Computed values

When the removal of one surface atom as H2O(g) on hexagonal La2O3(0001) + 7.5 HF/nm² (adsorbed on the bare surface) (surface area of 1.20 nm² per cell) is calculated with RPBE//r2SCAN+rVV10 (remark: not checked against measurements; a rebuilt layer, which a real surface needn't reach; an upper bound), the removal energy of the most easily removed site found, with surface species providing any ligands is 1.85 eV.
When the band of the O-H stretch of weakly hydrogen-bonded OH bonded to Si (the lower in wavenumber of 2 such; 2 modes per cell) at the reacting site before the step O-H* + HfI4 → O-HfI3* + HI on hydroxylated α-cristobalite SiO2(101) (single silanols, 4.9 OH/nm²) (in-plane cell area of 1.6 nm²) is calculated with DFT (PBEsol) (remark: such values missed their lab check in r2SCAN+rVV10), the intensity-weighted average harmonic wavenumber is 3492 cm⁻¹.
When interstitial aluminum (Al_i) diffusion in Ni3Si in Pm-3m is calculated with r2SCAN meta-GGA (remark: not checked against measurements; a lower, disordered structure isn't counted), the Em in the (100) plane is 1.14 eV, the Em (3D) is 1.21 eV and the solution energy at the highest saddle point, relative to bulk Al is 4.15 eV.
We ran G0W0@ωB97X-D3(BJ)//ωB97X-D3(BJ) on gaseous PMe2(NiPr2) (name: (diisopropylamino)dimethylphosphine) and found that its IE of occupied level 13, numbered from the top with degenerate levels merged is 15.7 eV, its IE of occupied level 14, numbered from the top with degenerate levels merged is 16.3 eV, its IE of occupied level 15, numbered from the top with degenerate levels merged is 17.1 eV, its IE of occupied level 16, numbered from the top with degenerate levels merged is 19.2 eV and its IE of occupied level 17, numbered from the top with degenerate levels merged is 19.8 eV.
When a nitrogen-on-boron antisite defect neighboring a nitrogen-on-boron antisite defect in h-BN in P63/mmc (at the measured lattice, charge -1, spin 1/2, about C1 symmetry, nucleus: N with 2 B at 1.42 to 1.44 Å and 1 N at 1.46 Å, 4.13 Å from the atom with the most spin) is calculated with HSE06 hybrid DFT (remark: a lower, rearranged state exists), the p contribution to the site's PAW-sphere spin magnetisation is 0.009 electrons.
We ran r2SCAN meta-GGA on the phosphorus interstitial in MoN in Pnma (lowest-energy site, P kicks out N and occupies its site, P coordinated by 6 Mo and 7 N, host N displaced off-lattice) and found that its smallest ħω of the three localized P modes in a rigid host lattice is 55 meV, its P vibrational energy ħω (middle of three modes, frozen host lattice) is 57 meV and its highest of the three localised-mode energies of phosphorus (frozen host) is 60 meV.
When an aluminum dopant on a gallium site neighboring a lithium dopant on a gallium site in β-Ga2O3 in C2/m (charge 0, spin 1, on the Ga site with 4 O at a mean 1.84 Å and the Ga site with 6 O at a mean 2.00 Å, about C1 symmetry, nucleus: O with 3 Ga at 1.85 to 1.99 Å, 3.94 Å from the atom with the most spin) is calculated with r2SCAN on HSE06 geometries, the ¹⁷O CQ is 3.00 MHz and the integrated spin magnetization in the atom's Voronoi volume is 0.153 electrons.
When gaseous CoF(OH) (name: fluoro(hydroxo)cobalt) is calculated with G0W0@ωB97X-D3(BJ)//ωB97X-D3(BJ) (remark: not checked against measurements), the IE of occupied level 1, numbered from the top with degenerate levels merged is 10.8 eV, the IE of occupied level 2, numbered from the top with degenerate levels merged is 11.1 eV, the IE of occupied level 3, numbered from the top with degenerate levels merged is 11.4 eV, the IE of occupied level 4, numbered from the top with degenerate levels merged is 11.8 eV, the IE of occupied level 5, numbered from the top with degenerate levels merged is 12.1 eV and the IE of occupied level 6, numbered from the top with degenerate levels merged is 12.4 eV.
We ran HSE06 ΔSCF on r2SCAN+rVV10 geometries on a surface Zn atom (bonded to 3 S, and to O of the adsorbate; 0.3 Å below the adsorbate-free surface's top heavy atom; one of 2 alike) beside intact adsorbed MoO2Cl2 on bare zinc-blende ZnS(110) (coverage 0.82 per nm²) (remark: its lab check passed, but had no case like this) and found that its Zn 2p3/2 CLS relative to the substrate component is -0.13 eV.
When a tungsten vacancy in 2H-WSe2 (overall spin moment 2 μB when the defect charge is -2, 1 μB when it is -3) is calculated with r2SCAN meta-GGA (remark: the spin is unsure; one charge would lose its carrier to a band; an unsure charge correction), the mass-weighted structural difference ΔQ = (Σ mi ΔR_i²)^½ between charge states -2 and -3 is 1.99 amu^½ Å and the max. atomic displacement, -2/-3 is 0.07 Å.
When the band of the antisymmetric C-H stretch of CH3 bonded to N (the lower in wavenumber of 2 such; one mode per cell) at the reacting site after the step SiMe3(NMe2) → SiMe3* + NMe2* on bare InP(110) surface (in-plane cell area of 1.5 nm²) is calculated with rev-vdW-DF2 (remark: the product may have lower forms), the wave number (harmonic) is 2847 cm⁻¹.
When a magnesium dopant on a silicon site neighboring a magnesium dopant on a silicon site in 4H-SiC in P63mc (4H polytype, charge 0, spin 2, on the hexagonal site of Si and the quasi-cubic site of Si, about C1 symmetry, nucleus: C with 3 Si at 1.82 to 1.84 Å and 1 Mg at 2.08 Å, 3.21 Å from the atom with the most spin) is calculated with HSE06 hybrid DFT (remark: a state with opposed spins is lower; the ground state is unsure), the smallest-magnitude principal component of the carbon-13 HFC tensor is 1.99 MHz, the ¹³C hyperfine principal value A2 (intermediate in magnitude) is 2.77 MHz, the ¹³C hyperfine tensor eigenvalue with the largest absolute value is 16.5 MHz and the core spin-polarisation contribution to the ¹³C Fermi contact term is -5.74 MHz.
We ran RPBE//rev-vdW-DF2 on the elementary step ZnI2* + * → ZnI* + I* on Mo(110) (remark: a bond is so stretched that an adsorbate may be little more than its pieces) and found that its activation energy from the adsorbed reactant is 0.03 eV.
When interstitial H near the interface of SiO2 on Si(111) (0.1 Å into the amorphous SiO2 from interface 1, bonded to 2 Si at charge +1, bonded to 1 Si at charge -1, Fermi level at the VBM of Si, against H2 molecules) is calculated with r2SCAN meta-GGA (remark: one site in one model; not checked against measurements), the defect formation energy E_f for q = +1 is 0.55 eV, the defect formation energy E_f for q = 0 is 0.97 eV and the defect formation energy E_f for q = -1 is 1.45 eV.
We ran r2SCAN meta-GGA on Ir on Al's site in YAG (Y3Al5O12) in Ia-3d (on the 16a site with 6 O neighbours at a mean 1.92 Å) and found that its d_min(Ir–O), q = +2 is 1.97 Å, its distance of the Ir atom from the lattice site, charge +2 is 0.00 Å, its d_min(Ir–O), q = +1 is 2.00 Å, its distance of the Ir atom from the lattice site, charge +1 is 0.00 Å, its d_min(Ir–O), q = 0 is 2.08 Å and its distance of the Ir atom from the lattice site, charge 0 is 0.00 Å.
When an O atom (bonded to 2 In and 1 Ga; 2.39 Å from the defect) at an O vacancy (charge 0; the missing O was bonded to 3 In; nearest metals In at 1.9 Å, In at 1.9 Å, In at 2.5 Å, In at 3.0 Å and Ga at 3.4 Å) in amorphous 3:2:1 indium-gallium-zinc oxide is calculated with HSE06 on r2SCAN geometries (remark: such values missed their lab check; a learned potential made the glass), the ¹⁷O quadrupolar coupling constant C_Q is 6.09 MHz.
We ran r2SCAN+rVV10//rev-vdW-DF2 on the reaction TiI4* → TiI3* + I* on Si-terminated C54-TiSi2(111) precovered with 8.8 CH3 per nm² (1.36 nm² cell) (remark: the same calculation in rev-vdW-DF2 missed its lab check on clean surfaces' barriers; the surface itself rearranges; the layer rearranges into a higher form than its reference, and a lower one may exist; may include a further rebuilding of the surface; it binds differently on the clean surface; the clean surface's value is doubtful) and found that its transition-state energy relative to that on the clean surface, both referenced to the gas phase is 1.88 eV.
We ran optB88-vdW//rev-vdW-DF2 on the reaction C6H6* + O* → cyclo[CCHCHCHCHCH]* + OH* on Ir(100) (remark: the same calculation in rev-vdW-DF2 missed its lab check) and found that its energy barrier measured from the isolated adsorbed reactants is 1.17 eV.
We ran r2SCAN meta-GGA on a near-interface Si dangling bond backed by three C, Al2O3 on 4H-SiC(0001) (0.9 Å into the 4H-SiC from interface 1, the Si face, (0001), of 4H-SiC against Al2O3, total charge +1, reaction: Si-H → bare Si + H in a nearby bond) (remark: one path at one site in one model; the end is hardly a minimum; the same calculation in HSE06 missed its lab check) and found that its energy of the final state relative to the neutral passivated site alone and a hole at the valence edge of 4H-SiC is 2.47 eV.
When an O atom (neighbours In at 2.14 Å (which has 6 O), In at 2.21 Å (5 O), In at 2.27 Å (5 O), In at 2.36 Å (5 O); 1.92 Å from the defect) at an O vacancy (charge +2; the missing O was bonded to 2 In and 1 Zn; nearest metals In at 1.9 Å, Zn at 2.0 Å, In at 2.2 Å, In at 3.0 Å and In at 3.2 Å) in a-InZnO (In:Zn = 5:1) is calculated with r2SCAN with a full core hole (remark: such values missed their lab check; a learned potential made the glass; the structure isn't a minimum in HSE06), the change in oxygen K-edge X-ray absorption onset energy from that of the same atom without the defect is 0.11 eV and the E_centroid(with defect) − E_centroid(without defect) for the same atom's O K-edge absorption is -0.56 eV.
We ran r2SCAN with HSE06 band edges on a silicon dopant on a phosphorus site in Ga3AlP4 in P-43m (chemically ordered alloy, growth conditions giving the lowest formation energy, Δμ(Si) = 0 eV, Δμ(P) = -1.05 eV with respect to elemental Si and P) (remark: not converged with the cell's size; not checked against measurements) and found that its defect formation energy ΔHD,q (q = 0, EF = EV) is 1.53 eV.
When thermal ALD of MoSi2 on the Si-terminated (112) face of MoSi2 in its tetragonal structure (Mo(CO)6 pulse, then Si2Cl6 pulse, then H2 pulse) (doses: 10 Pa for 2 s then 100 Pa for 10 s then 100 Pa for 10 s, with 5 s purges) is calculated with a mean-field microkinetic model on optB88-vdW//rev-vdW-DF2 (worse than guessing on published processes) (remark: this model missed its lab check; the model has no sink for the precursor's carbon, so any that stays limits growth; some by-products' volatility is assumed; no growth of MoSi2; that may be false, as this functional puts deposition too far uphill), the net Si GPC at 200 °C is 0.0051 atoms/nm².
We ran transition-state theory on RPBE with r2SCAN+rVV10's prefactor on Sb_1 on Pt(100) (remark: the same calculation in r2SCAN+rVV10 missed its lab check on barriers) and found that its site-to-site jump frequency per path along the easiest direction at 25 °C is 9.4e-07 s⁻¹, its site-to-site jump frequency per path along the easiest direction at 100 °C is 0.0048 s⁻¹, its site-to-site jump frequency per path along the easiest direction at 250 °C is 80 s⁻¹ and its site-to-site jump frequency per path along the easiest direction at 400 °C is 18000 s⁻¹.
When the band of the Si-O stretch of O bonded to two Al and Si (mixed with the bend of OH bonded to two Al; skeletal bend at Si bonded to three C and O; one mode per cell) at the reacting site before the step O-SiMe3* + Al2Me6 → O-Al2Me5* + SiMe4 (earlier: SiMe3(NMe2) binds at O-H and loses NMe2 as HNMe2) on hydroxylated α-Al2O3(0001), with 15.3 bridging OH per nm² (1.4 nm² cell) is calculated with DFT (PBEsol) (remark: such values missed their lab check in r2SCAN+rVV10), the wave number (harmonic) is 903 cm⁻¹.